First-principles data

formula, symmetry, case, theory, remark, result
corundum (Al₂O₃), -, "complex of a substitutional Y impurity at the Al site and a substitutional La impurity at the Al site (YAl–LaAl), ground-state structure at each charge state q", HSE06 hybrid DFT, the supercell may bias an open shell's anisotropy; not checked against measurements, "lowest eigenvalue of the elastic dipole tensor in charge state +2, with the Fermi level at the VBM (positive for lattice expansion) 46.1 eV; intermediate principal component of the defect elastic dipole in charge state +2, Fermi energy at the valence-band maximum, positive for a defect that expands the host 48.6 eV; elastic dipole tensor, max. principal value (q = +2, E_F at VBM, > 0 for expansion) 55.8 eV"
antipolar orthorhombic (Pbca) HfO2 with S on 1.56% of the anion sites, -, "stress-free, Hf32O63S cell", DFT-LDA, not checked against measurements, total energy difference with respect to the polar Pca2_1 polymorph -20.3 meV per formula unit
alpha-quartz SiO₂, No. 154, "complex of an interstitial F atom and a substitutional N impurity at the O site (Fᵢ–N(O)), spin magnetic moments of 0 and 1 μB in charge states 0 and -1, respectively", r2SCAN meta-GGA, a lower electronic state was found; such energies were too low in their lab check, "vertical defect-to-conduction-band transition energy, initial charge -1 6.22 eV; vertical photoluminescence energy for hole capture at charge -1 0.39 eV"
(CH₃)₂NNH₂* → N(CH₃)₂* + NH₂* on C₆H₆-precovered Mo(110) (1.7 C₆H₆/nm²), -, simulation cell of 1.75 nm² in the surface plane, r²SCAN+rVV10//rev-vdW-DF2, the same calculation in rev-vdW-DF2 missed its lab check on clean surfaces' barriers; the clean surface's cell may differ in width, "TS energy shift, covered minus clean surface, gas-referenced 0.34 eV"
C, No. 227, "substitutional Y impurity (YC), spin magnetic moments of 0 and 1 μB in charge states +1 and 0, respectively", DD-r²SCAN, the spin is unsure; may be a broken-symmetry spin state, "ΔQ in the one-dimensional configuration coordinate diagram (+1/0) 0.25 amu^½ Å; max. atomic displacement, +1/0 0.03 Å"
diffusion of the N vacancy in bulk rock-salt ZrN, -, -, r2SCAN meta-GGA, not checked against measurements, barrier to migration 3.51 eV
"I-doped In₂O₃ (Ia-3, 9.5×10²⁰ cm⁻³, 2.08% of O sites substituted)", -, "periodic dopants in charge state q = 0, undoped lattice parameters from r2SCAN, w/o SOC", r2SCAN meta-GGA, not checked against measurements, Fermi energy above the conduction band edge for jellium doping of the pure host to the same electron density 1.212 eV
amorphous phase of In-Ga-Zn-O with 1:3:6 cation stoichiometry, -, "In atom (bonded to 5 O; 3.78 Å from the defect) at interstitial H (charge -1; as H on metal; nearest metals Ga at 1.6 Å, Ga at 2.0 Å, Ga at 2.9 Å, In at 3.0 Å and Zn at 3.3 Å)", r2SCAN meta-GGA, "such values missed their lab check, which had only other elements; a learned potential made the glass; usually not the lowest form at this charge", ¹¹⁵In NQCC (C_Q) -149 MHz; η_Q 0.52